Simulation summary

We ran GAM on tetragonal Ti₃Ir (space group P4/mmm) and found that its formation energy is -0.41 eV/atom. We ran r²SCAN on CuInSn2O6 (space group R3) (+1% uniaxial strain along [11-20]) and found that its volume is 12.5 Å³/atom. When cubic InS (space group Pm-3m) is calculated with HSE, the calculated band gap is 0.00 eV. Experiment gives InS (orthorhombic, Pnnm) a band gap of 1.9 eV. We ran HSE on orthorhombic AgRu₂Al₃In (space group Amm2) (+1.2% equibiaxial strain in (001)) and found that its calculated band gap is 0.00 eV. When rhombohedral Nb₆Au₇ (space group R-3m) is calculated with HSE03, the calculated band gap is 0.00 eV. When Pt3TaTeSe7 (space group Pm) is calculated with r2SCAN+D3(BJ), the calculated band gap is 0.00 eV. We ran HSE on hexagonal Mg₄Pt₂GaGe (space group P-6m2) (remark: doubtful: it includes the strain energy of another functional's geometry) and found that its formation energy is -0.73 eV/atom. We ran DFT-LDA on hexagonal CrGa₂ (space group P6/mmm) (remark: doubtful: it relaxed to a cell whose proportions differ from the given one's by over 8%; without LO-TO splitting) and found that its highest zone-center phonon is 258 cm-1. When GaAlSe2 (space group P-6m2) is calculated with PET-OMAD-S+D3(BJ) (machine-learned potential), the bulk modulus is 39 GPa. We ran r²SCAN on rhombohedral Li₂SiSeO₆ (space group R3) and found that its volume is 9.0 Å³/atom. We ran SCAN+rVV10 on ScLiHfSe4 (space group Imma) (remark: doubtful: it includes the strain energy of another functional's geometry) and found that its formation energy is -1.66 eV/atom. We ran PBEsol+D3(BJ) on rhombohedral BaLaNO (space group R3m) (-2.4% equibiaxial strain in (0001)) and found that its calculated smallest direct gap is 0.702 eV. When CdZn4Se3Te2 (space group Cm) is calculated with r²SCAN (remark: doubtful), the hole mass (harmonic mean over directions) is 0.282 m_e. When orthorhombic Hf₃NiP (space group Cmcm) is calculated with GGA-PBEsol (remark: without LO-TO splitting), the highest zone-center phonon is 421 cm-1. When Co4Ag3In3Sn2 (space group R3m) is calculated with r²SCAN (remark: not the ground state; doubtful: the cell isn't fully relaxed), the formation energy is 0.30 eV/atom. When orthorhombic CuAl (space group Cmcm) is calculated with RPA@r2SCAN, the formation energy is -0.16 eV/atom. As measured, CuAl (C2/m) has a formation enthalpy of -9.5 kcal/mol, or -0.206 eV/atom (298 K). When orthorhombic CrMn₂Ir₃ (space group Amm2) (same cell size and shape as CrIr₃Ru₂) is calculated with r²SCAN, the calculated band gap is 0.00 eV. When CsCl-type YSb is calculated with r²SCAN (remark: doubtful), the mean Fermi velocity is 3.619 10⁵ m/s. We ran PET-OMAD-S (machine-learned potential) on TiCuPd (space group P6/mmm) (remark: without LO-TO splitting) and found that its highest zone-center phonon is 295 cm-1. When orthorhombic CO₂ (space group Cmce) is calculated with MACE-MPA-0 (machine-learned potential) (remark: doubtful: it includes the strain energy of another functional's geometry), the energy relative to the R-3c structure is 2.77 meV/atom. We ran DFT-LDA on CoPd5 (space group P-62m) (spins 120° spiral) and found that its magnetic moment is 0.00 μB/atom. We ran PET-OMAD-S (machine-learned potential) on trigonal TlHgSbBr₆ (space group P312) and found that its volume is 35.0 Å³/atom. We ran MACE-MPA-0 (machine-learned potential) on MoCoNi2 (space group P4/mmm) and found that its formation energy is 0.04 eV/atom. We ran r²SCAN on trigonal W₅MoN₆ (space group P3m1) (+1% equibiaxial strain in (0001)) and found that its volume is 11.8 Å³/atom. When trigonal KIrSe₂ (space group P-3m1) is calculated with r²SCAN, the bulk modulus is 65 GPa. We ran HSE on orthorhombic BaSi₂ (ε_biax = +3.6% in the (100) plane, all other strains zero) and found that its calculated band gap is 1.43 eV. Experiment gives unstrained BaSi2 (orthorhombic BaSi2 type, Pnma) a band gap of 1.3 eV (300 K, indirect). When tetragonal Rb₃TcO₄ (space group I-42m) (uniaxial strain ε = +1% along [100]) is calculated with MACE-MPA-0 (machine-learned potential), the volume is 22.3 Å³/atom. We ran GGA-PBEsol on Co3Cu7 (space group C2/m) and found that its density of states within about 0.2 eV of the Fermi level is 1.019 states/eV per atom, its spin polarisation near the Fermi level is -66.61 % and its largest spin moment on one atom is 1.548 μB. We ran BEEF-vdW on AgAuZnGeTe4 (space group I-4) (remark: doubtful: it includes the strain energy of another functional's geometry) and found that its formation energy is -0.11 eV/atom. When cubic Mn₂FeAs (space group F-43m) (uniaxial strain ε = +0.5% along [111]) is calculated with GGA-PBEsol, the density of states within about 0.2 eV of the Fermi level is 0.779 states/eV per atom, the mean Fermi velocity is 1.670 10⁵ m/s, the spin polarisation near the Fermi level is 96.82 %, the largest spin moment on one atom is 2.630 μB, the energy relative to the unstrained cell is 0.262 meV/atom and the uniaxial stress, positive in tension is 1.567 GPa. When Cs5AuO2Se (space group P4/mmm) is calculated with WC (remark: doubtful: it includes the strain energy of another functional's geometry), the formation energy is -1.04 eV/atom. When monoclinic TlH₂N (space group P2₁/m) (+1.5% equibiaxial strain in (001)) is calculated with DFT-LDA (remark: doubtful: a label or description may not fit the structure that was computed), the calculated smallest direct gap is 0.959 eV.